Crystal  Symmetry  Method  Result
Fr3RbTe2  P-4m2, no. 115  r²SCAN+rVV10  distance to the convex hull 46 meV atom⁻¹; density 4.77 g/cm3; E_form (SOC) -1.154 eV/atom
Lu3AlO6  Cmc21, no. 36  r2SCAN  E_f -3.71 eV/atom
HfPdAs  P-62m, no. 189  r2SCAN  elastic stiffness constant C11 216 GPa; elastic stiffness constant C12 130 GPa; elastic stiffness constant C13 129 GPa; elastic stiffness constant C33 215 GPa; elastic stiffness constant C44 67.9 GPa
zinc dichromate  P21, no. 4  r2SCAN  valence-band separation Ev1 − Ev2 0.00 eV